DFT results

Ta3Nb5C4 in P3m1, Sc substituting for Ta (site 1 of 3), 1 in 12; PET-MAD-S 1.6 (machine-learned potential); substitution energy E_sub: 0.29 eV